Computed values

| Compound | Space group | Method | Incompressibility [GPa] | lab value |
|---|---|---|---|---|
| Lu2CuO4 | I4/mmm | r²SCAN+U | 171 | - |
| PtCuO₃ | C2/m, monoclinic | r²SCAN+U | 203 | - |
| stannic sulfide | Fd3̄m, cubic | r²SCAN+rVV10 | 47 | SnS2 (P-3m1): bulk modulus = 27.9 GPa |
| calcium-ferrite-type CaGa₂O₄ | Pnma, orthorhombic | r2SCAN meta-GGA | 190 | - |
| HgMg₄S₅ | I4/m, tetragonal | r2SCAN meta-GGA | 79 | - |
| ScAuO₂ | R3̄m, rhombohedral | r2SCAN meta-GGA | 150 | - |
| Cr₃N | P6₃22, hexagonal | DFT (PBEsol) | 295 | - |
| W3Al | Fm-3m | r2SCAN meta-GGA | 259 | - |
| Mo₄Nb₇Hf | P3̄m1, trigonal | DFT (PBEsol) | 203 | - |
| ErSrS₂ | R3̄m, rhombohedral | r2SCAN meta-GGA | 77 | - |
| Mo₂V₄O₁₅ | C2/m, monoclinic | r²SCAN+U | 58 | - |
| lithium calcium orthophosphate | P6₃, hexagonal | r2SCAN meta-GGA | 78 | - |
| Be₂RuNi | Fm3̄m, cubic | r2SCAN meta-GGA | 215 | - |
| CoMgO₂ | P3m1, trigonal | r2SCAN meta-GGA | 144 | - |
| Ti₁₃Sc₅MgN₂₀ | P1, triclinic | r2SCAN meta-GGA | 252 | - |
| GaCsP₂ | P2₁2₁2₁, orthorhombic | r2SCAN meta-GGA | 34 | - |